SnSi3Ge4 (space group P-43m) was studied in GGA-PBEsol, where its bulk modulus equals 73 GPa.

MgHfTiO5 (space group Amm2) was studied in MACE-MPA-0+D3(BJ) (machine-learned potential), where its bulk modulus equals 148 GPa.